DFT results

compound	space group	system	method	remark	conduction band minimum below the vacuum level [eV]
InAl<sub>2</sub>Sb<sub>3</sub>(010) surface	Cc	13.3 Å thick film	DFT (PBEsol)	-	4.1
Al2PAs	I-42d	(110) surface, 3.9 Å film	HLE16	-	4.3
HgGeSe	Pmn21	(110) surface, 16.6 Å film	HSE12	-	4.4
GdO<sub>2</sub>(010) surface	C2/m	7.8 Å thick film	HISS	-	1.0
HgSbP	P3m1	(11-20) surface, 7.7 Å film	N12-SX	doubtful: this k-mesh is coarse for a metal	3.8
Cs<sub>2</sub>Al<sub>2</sub>P<sub>2</sub>S(010) surface	C2/m	9.9 Å thick film	r2SCAN meta-GGA	-	1.7
Ag2SiAs2	I-42d	(110) surface, 7.2 Å film	sX-LDA	-	4.1
RbNaTlBi	-	(11-20) thin film, film thickness ~11 Å, plane indexed on the ordered lattice, In replacing the outermost Na atoms	DFT (PBEsol)	-	3.1
Cd<sub>3</sub>Hg<sub>2</sub>SeTe<sub>4</sub>(11-20) surface	R3m	9.1 Å thick film	N12-SX	-	3.7
CaBi2O4	R-3m	sheet, 2 layers	DFT-LDA	-	2.3
Pb<sub>3</sub>SnS<sub>2</sub>Se<sub>2</sub>(110) surface	P4/mmm	14.9 Å thick film	rSCAN	-	3.7
Rb<sub>2</sub>K<sub>2</sub>BeAs<sub>2</sub>	-	(11-20) thin film, film thickness ~8 Å, plane indexed on the ordered lattice, Mg replacing the outermost Be atoms	DFT (PBEsol)	-	2.6